Calculated properties

Calculations on interstitial C at the asymmetric 52.2° grain boundary (3 -4 0)/(2 -11 10) (Σ75) in fcc Ir (site ranked 2 of 160 from the most stable by a learned potential, 0.9 solute atoms per nm²) with PBEsol + Landauer transport (remark: the same calculation in r2SCAN missed its lab check on pure metals' clean boundaries) yield a specific resistance added to the clean boundary's of 0.019 fΩ m², a specific resistance of 0.591 fΩ m², a mean electron reflection probability (incident from the (3 -4 0) grain) of 55.1 %, a mean electron reflection probability (incident from the (2 -11 10) grain) of 54.4 % and a Landauer conductance per area of 0.9254 ×10¹⁵ S/m². Calculations on gaseous Ga(MeCp) (name: (methylcyclopentadienyl)gallium) with ωB97M-V//ωB97X-D3(BJ) yield a change in the cation's energy on relaxing from the neutral's geometry of -0.53 eV. With HSE06 hybrid DFT, we obtain for interstitial bromine in hafnium(IV) oxide (HfO2) in #29 (at the energy minimum of the migration path) (remark: a rival form or path lies close; not checked against measurements) a relaxation volume (charge +1, Fermi level at the valence band top) of 19.7 Å³ and a relaxation volume (charge +1, Fermi level at the conduction band bottom) of 21.1 Å³. Calculations on AlH3(N(CH3)3) adsorbed on Al/Ni-terminated NiAl(110) precovered with 8.5 CO per nm² (cell cross-section 0.94 nm^2) with r2SCAN+rVV10//rev-vdW-DF2 (remark: the same calculation in rev-vdW-DF2 missed its lab check on clean surfaces) yield an adsorption energy (negative if bound) of -1.06 eV and a change in adsorption energy from the clean surface (positive if weaker) of 1.28 eV. Calculations on NHN* on Rh(211) with r2SCAN+rVV10//rev-vdW-DF2 (remark: the same calculation in rev-vdW-DF2 missed its lab check; the slab's lower magnetic state isn't used) yield a formation energy (against NH3(g) and H2(g)) of 0.92 eV. Calculations on the Ir_6 cluster on the clean wurtzite ZnO(10-10) surface (energetically preferred 3D or upright adsorption geometry) with r2SCAN+rVV10 yield a shortest Ir-Ir distance within the cluster of 2.34 Å, a shortest distance to a surface O atom of 2.14 Å, a net Bader charge on the cluster of 0.53 e, a net Hirshfeld spin moment on the cluster of 4.8 μB and an adhesion energy against the free cluster frozen in this shape (positive if bound) of 7.03 eV. With HSE06 hybrid DFT, we obtain for V_Si near the SiO2/Si0.75Ge0.25(110) interface (Si0.75Ge0.25 pseudomorphic to Si) (4.5 Å deep in Si0.75Ge0.25 from interface 2, site coordinated by 1 Ge and 3 Si) (remark: one site in one model) a net spin moment (charge state -1) of 1 μB, a shortest distance across the vacancy, Si-Ge (charge state -1) of 2.69 Å and a largest Hirshfeld spin of one atom, on Si (charge state -1) of 0.44 μB. Calculations on gaseous GaMe(iBu)⁺ (singlet, cation of: isobutyl(methyl)gallium) with ωB97X-D3(BJ) yield a Hirshfeld charge on the Ga atom of 0.77 e, a Hirshfeld charge on the methyl ligand of 0.04 e and a Hirshfeld charge on the isobutyl ligand of 0.19 e. Calculations on gaseous Me-amd (name: the neutral radical of the N,N'-dimethylacetamidinato ligand) with ωB97M-V//ωB97X-D3(BJ) (remark: not checked against measurements) yield a vertical ionization energy of 8.99 eV, an adiabatic ionization energy (the cation is rearranged) of 8.18 eV, a vertical electron affinity of 1.47 eV and an anion vertical detachment energy of 1.80 eV. Calculations on platinum at a substitutional site in diamond (carbon) (q = -1, spin state 2S = 3) with r2SCAN + T-matrix (remark: not checked against measurements; leaves out scattering by the defect's spin or reorientation) yield a resonant phonon-scattering frequency of 4.6 THz. Calculations on the reaction CH3C(CH2)CH3* → CH3C(CH)CH3* + H* on Mo(110) with RPBE//rev-vdW-DF2 (remark: not checked against measurements) yield a reaction energy (each species adsorbed separately) of -0.37 eV. Calculations on the electron-attachment-induced fragmentation of vapor-phase VOF into VF⁻ and neutral O with r2SCAN-D4//ωB97X-D3(BJ) (remark: not checked against measurements) yield a thermochemical threshold energy at 0 K of 5.77 eV.